[PBEsol] hydroxylated α-cristobalite SiO2(101) (single silanols, 4.9 OH/nm²), band of the Si-O stretch of OH bonded to Si (mixed with the motion of the slab's own bonds; bend of OH bonded to Si; the higher in wavenumber of 2 such; one mode per cell) at the reacting site after the step O-H* + HfCl4 → O-HfCl3* + HCl, cell covering 1.6 square nanometres (remark: not checked against measurements; the product may have lower forms): per-cell infrared absorption intensity for light polarized normal to the surface = 3.0 km/mol
[rev-vdW-DF2] Mo((CH3)3CN) adsorbed on Si-terminated hexagonal MoSi2(10-11) (remark: this method missed its lab check): formation energy w.r.t. Mo(s) + CH4(g) + NH3(g) + H2(g) = 2.25 eV
[r2SCAN+rVV10] a 5-atom In cluster on hydroxylated α-Al2O3(0001), with 15.3 bridging OH per nm², unreacted with the surface (remark: this method missed its lab check; the flat form isn't level): energy of the heaped or upright form less the flat-lying form = -0.14 eV
[r2SCAN on HSE06 geometries] monoclinic hafnium(IV) oxide, N_O-F_i, charge -1, spin 1/2, on the O site with 3 Hf at a mean 2.08 Å, about C1 symmetry, nucleus: Hf with 6 O at 2.04 to 2.27 Å and 1 N at 2.15 Å, 2.15 Å from the atom with the most spin (remark: this charge is never the stable one): ∫(ρ↑ − ρ↓) dV over the atom's Voronoi cell = -0.008 electrons
[scalar-relativistic Hartree-Fock] neutral B atom interacting with a neutral Ge atom in vacuum, lowest state found, referenced to the free atoms (remark: not checked against measurements): interaction energy at a separation of 0.1 Å = 11160.3 eV, interaction energy at a separation of 0.125 Å = 7737.5 eV, interaction energy at a separation of 0.15 Å = 5592.8 eV, interaction energy at a separation of 0.2 Å = 3172.9 eV, interaction energy at a separation of 0.25 Å = 1967.6 eV, interaction energy at a separation of 0.3 Å = 1315.0 eV
[optB88-vdW//rev-vdW-DF2] IrCl(CO)3 adsorbed on Si-terminated IrSi(011) (axes b < a < c) (remark: the same calculation in rev-vdW-DF2 missed its lab check on binding energies; some starts fell apart, so it may be short-lived): G_ads (harmonic), 10 Pa, 200 °C = -1.47 eV, G_ads (harmonic), 10 Pa, 300 °C = -1.18 eV, G_ads (harmonic), 10 Pa, 400 °C = -0.90 eV
[LAK with a full core hole on r2SCAN geometries] melt-quenched amorphous InGaZnO4 (quench rate 270 K/ps), O atom (neighbours In at 2.05 Å (which has 5 O), In at 2.05 Å (5 O), In at 2.10 Å (6 O)), quenched structure 1, no defects, broadening of 1 eV, energy axis shifted so the ZnO peak matches experiment (remark: not checked against measurements; a learned potential made the glass): absolute height of the 1st of 3 peaks in the oxygen K-edge absorption spectrum = 0.63 Mb, O K-edge XAS intensity at the top of peak 2 of 3 (as a cross section) = 0.78 Mb, maximum cross-section of the 3rd of 3 peaks in the O K-edge absorption spectrum = 0.60 Mb
[LDA] polar orthorhombic (Pca21) ZrO2 with Er on 6.25% of the cation sites and compensating vacancies on 1.56% of the O sites, stress-free, one quasi-random Zr30Er2O63 cell, uniform polarization reversal with the polar and spacer layers swapping roles (remark: the same calculation in r2SCAN+rVV10 missed its lab check; real films switch at far lower fields): ideal coercive field from the steepest point of the switching energy profile, forward = 8.5 MV/cm, intrinsic coercive field for backward switching, from the steepest slope of the energy path = 6.6 MV/cm
[LAK on r2SCAN geometries] Ga2O3 with an amorphous structure, Ga atom (bonded to 4 O; 3.69 Å from the defect) at an O vacancy holding one H (charge -1; as H on metal; the missing O was bonded to 3 Ga; nearest metals Ga at 1.1 Å, Ga at 1.6 Å, Ga at 2.5 Å, Ga at 3.1 Å and Ga at 3.4 Å) (remark: such values missed their lab check; a learned potential made the glass; metals trap two of the electrons, and in HSE06 such forms are almost never as stable as charge +1): ⁷¹Ga quadrupole coupling C_Q (eQV_zz/h) = 31.8 MHz
[rev-vdW-DF2] RhF2 adsorbed on Rh(111) (remark: this method missed its lab check): formation energy w.r.t. Rh(s) + HF(g) + H2(g) = 0.94 eV
[optB88-vdW//rev-vdW-DF2] reaction Ru(CH2CHCHCH2)(PhEt)* → Ru(CH2CHCHCH2)* + PhEt* on Ru(0001) precovered with 1.3 PhEt per nm², 1.59 nm² cell, PhEt: ethylbenzene (remark: the same calculation in rev-vdW-DF2 missed its lab check on clean surfaces' barriers; the clean surface was searched harder than the layer; an earlier saddle may be higher): ΔE_TS relative to the clean surface (gas-phase reference for both) = 0.55 eV
[r2SCAN+rVV10] free-standing (111) slab of polar orthorhombic (Pca21) Hf0.5Zr0.5O2 with 4 cation layers, polar axis along c, alternating Hf and Zr planes, 4 H2O adsorbed on each surface and 1 H⁺ transferred from the positive to the negative surface per 45 Å² cell (remark: not checked against measurements; some molecules are loosely bound and turn easily; sensitive to the arrangement of H; the k-mesh can miss a band edge): ionization potential of the positively poled surface = 6.01 eV, ionization energy (IE) at the face with negative polarization charge = 5.39 eV, electron affinity of the positive polar surface = 1.34 eV, E_ea (negatively polarised face) = 0.73 eV, computed electronic band gap (counting any surface states) = 4.67 eV